Simulation summary

Q: What does PBE0-D3(BJ)//ωB97X-D3(BJ) give for the reactant complex of the gas-phase protolysis MoCp2Cl2 + HI → MoCp2ClI + HCl (singlet spin state) (remark: not checked against measurements)?
A: The enthalpy at 298 K relative to the separated reactants is -40.9 kJ/mol.

Task: estimate the r²SCAN-D4//ωB97X-D3(BJ) result for the reactant complex of the gas-phase insertion MoCl5 + GeH2 → Mo(GeH2Cl)Cl4 (doublet) (remark: not checked against measurements).
Answer: enthalpy at 298 K relative to the separated reactants -125.2 kJ/mol

Q: What does PBE0-D3(BJ)//ωB97X-D3(BJ) give for an intermediate complex in the ligand exchange RhCl(CO)2 + Ga(CH3)3 → Rh(CH3)(CO)2 + Ga(CH3)2Cl in the gas phase (spin multiplicity 1, containing both the breaking and the forming bonds) (remark: not checked against measurements)?
A: The enthalpy at 298 K relative to the separated reactants is -132.9 kJ/mol.

Q: What does ωB97M-V//ωB97X-D3(BJ) give for the product complex of the gas-phase protolysis InHCl2 + H2 → InH2Cl + HCl (singlet) (remark: not checked against measurements)?
A: The enthalpy at 298 K relative to the separated reactants is 64.9 kJ/mol.

Task: estimate the PW6B95-D3(BJ)//ωB97X-D3(BJ) result for the product complex of the gas-phase ligand exchange Ta(N(CH3)2)5 + Si2H6 → TaH(N(CH3)2)4 + CH3N(CH3)SiH2SiH3 (singlet spin state) (remark: not checked against measurements).
Answer: enthalpy at 298 K relative to the separated reactants -12.0 kJ/mol

Task: estimate the PW6B95-D3(BJ)//ωB97X-D3(BJ) result for the pre-reactive complex for gas-phase ligand exchange between RhCl3 and BBr3 to form RhBrCl2 and BBr2Cl (singlet spin state) (remark: not checked against measurements; a ground state's spin is unsure).
Answer: enthalpy at 298 K relative to the separated reactants -68.0 kJ/mol

Q: What does PW6B95-D3(BJ)//ωB97X-D3(BJ) give for the reactant complex of the gas-phase oxidative addition Rh(Me-amd)(CO) + CH3CH2I → Rh(Me-amd)(C2H5)I(CO) (singlet; Me-amd: N,N'-dimethylacetamidinate) (remark: not checked against measurements)?
A: The enthalpy at 298 K relative to the separated reactants is -108.0 kJ/mol.

Q: What does PW6B95-D3(BJ)//ωB97X-D3(BJ) give for the reactant-side complex (gas-phase protolysis, Al(OH)Cl2 + H2O → Al(OH)2Cl + HCl) (singlet spin state) (remark: not checked against measurements)?
A: The enthalpy at 298 K relative to the separated reactants is -103.6 kJ/mol.

Task: estimate the PBE0-D3(BJ)//ωB97X-D3(BJ) result for an intermediate of the gas-phase ligand exchange Sc(Me-amd)Cp2 + BH3 → ScHCp2 + BH2N(C(CH3)(NCH3))(CH3) (singlet, with both the old and the new bonds; Me-amd: N,N'-dimethylacetamidinate) (remark: not checked against measurements).
Answer: enthalpy at 298 K relative to the separated reactants -168.6 kJ/mol

Task: estimate the PBE0-D3(BJ)//ωB97X-D3(BJ) result for the reactant-side complex (gas-phase protolysis, W(CH3O)2Br3 + CH3OH → W(CH3O)3Br2 + HBr) (in the doublet electronic state) (remark: not checked against measurements; strong spin-orbit coupling is left out).
Answer: enthalpy at 298 K relative to the separated reactants -91.0 kJ/mol

Q: What does PW6B95-D3(BJ)//ωB97X-D3(BJ) (ωB97X-V for some structures) give for the product complex (PC) of the gas-phase protolysis reaction Co(CH2CHCH2)(CO)3 + (CH3)3CNH2 → Co((CH3)3CNH)(CO)3 + CH3CHCH2 (singlet spin state) (remark: not checked against measurements)?
A: The enthalpy at 298 K relative to the separated reactants is 62.9 kJ/mol.

Task: estimate the PBE0-D3(BJ)//ωB97X-D3(BJ) result for the reactant complex of the gas-phase protolysis AlH(CH3)2 + CH3CH(CH3)OH → Al(CH3CH(CH3)O)(CH3)2 + H2 (singlet) (remark: not checked against measurements).
Answer: enthalpy at 298 K relative to the separated reactants -87.8 kJ/mol

Q: What does PBE0-D3(BJ)//ωB97X-D3(BJ) give for the pre-reactive complex in the gas-phase reaction of InCl3 with HN(CH3)2 forming In(N(CH3)2)Cl2 and HCl (singlet spin state) (remark: not checked against measurements)?
A: The enthalpy at 298 K relative to the separated reactants is -141.8 kJ/mol.

Q: What does r²SCAN-D4//ωB97X-D3(BJ) give for the reactant complex of the gas-phase reaction MoH2Cp2 + SiF(OSiH3)3 → MoH2CpF + Si(OSiH3)3(cyclo[CHCHCHCHCH]) (singlet; second reactant: a molecular model of a fluoride; surface modeled: silica) (remark: not checked against measurements)?
A: The enthalpy at 298 K relative to the separated reactants is -30.2 kJ/mol.

Q: What does PW6B95-D3(BJ)//ωB97X-D3(BJ) give for the reactant complex of the gas-phase oxygen transfer Cu(hfac) + N2O → CuO(hfac) + N2 (singlet; hfac: hexafluoroacetylacetonate) (remark: not checked against measurements)?
A: The enthalpy at 298 K relative to the separated reactants is -70.1 kJ/mol.

Q: What does PW6B95-D3(BJ)//ωB97X-D3(BJ) give for the reactant complex of the gas-phase abstraction Rh(EtCp)(chd) + F → Rh(cyclo[CH2CHCHCHCHCH])(EtCp) + HF (doublet; chd: 1,3-cyclohexadiene) (remark: not checked against measurements)?
A: The enthalpy at 298 K relative to the separated reactants is -239.7 kJ/mol.

Q: What does PBE0-D3(BJ)//ωB97X-D3(BJ) give for the product complex formed when Nb(N(CH3)2)5 is protonolyzed by HCl in the gas phase to Nb(N(CH3)2)4Cl and HN(CH3)2 (singlet spin state) (remark: not checked against measurements)?
A: The enthalpy at 298 K relative to the separated reactants is -139.7 kJ/mol.

Q: What does r²SCAN-D4//ωB97X-D3(BJ) give for the product complex of the gas-phase ligand exchange Pt(CH2CHCH2)2 + Si2H6 → PtH(CH2CHCH2) + CH2CHCH2SiH2SiH3 (singlet) (remark: not checked against measurements)?
A: The enthalpy at 298 K relative to the separated reactants is -94.7 kJ/mol.

Task: estimate the PBE0-D3(BJ)//ωB97X-D3(BJ) result for the pre-reactive complex for gas-phase ligand exchange between Al(CH3)2Cl and SiH(CH3)3 to form AlH(CH3)Cl and Si(CH3)4 (singlet spin state) (remark: not checked against measurements).
Answer: enthalpy at 298 K relative to the separated reactants -42.7 kJ/mol

Q: What does ωB97M-V//ωB97X-D3(BJ) give for the reactant complex of the gas-phase ligand exchange SnCl2 + Ga(CH3)3 → Sn(CH3)Cl + Ga(CH3)2Cl (singlet) (remark: not checked against measurements)?
A: The enthalpy at 298 K relative to the separated reactants is -12.8 kJ/mol.

Q: What does PBE0-D3(BJ)//ωB97X-D3(BJ) give for the complex of NbH4Cl with SiH3Cl formed when NbH3Cl2 and SiH4 exchange ligands in the gas phase (singlet spin state) (remark: not checked against measurements)?
A: The enthalpy at 298 K relative to the separated reactants is 27.8 kJ/mol.

Q: What does PBE0-D3(BJ)//ωB97X-D3(BJ) give for an intermediate of the gas-phase ligand exchange Mo(CH3)2Cl2 + Al(CH3)3 → Mo(CH3)3Cl + Al(CH3)2Cl (triplet, with both the old and the new bonds) (remark: not checked against measurements)?
A: The enthalpy at 298 K relative to the separated reactants is -79.5 kJ/mol.

Q: What does ωB97M-V//ωB97X-D3(BJ) give for the reactant-side complex (gas-phase protolysis, Ti(CH3)Cl3 + HCOOH → Ti(HCOO)Cl3 + CH4) (singlet spin state) (remark: not checked against measurements)?
A: The enthalpy at 298 K relative to the separated reactants is -41.2 kJ/mol.

Q: What does r²SCAN-D4//ωB97X-D3(BJ) give for the reactant complex of the gas-phase protolysis Ir(hfac)(CO)2 + N2H4 → Ir(NH2NH)(CO)2 + Hhfac (singlet; Hhfac: hexafluoroacetylacetone (enol), hfac: hexafluoroacetylacetonate) (remark: not checked against measurements)?
A: The enthalpy at 298 K relative to the separated reactants is -29.4 kJ/mol.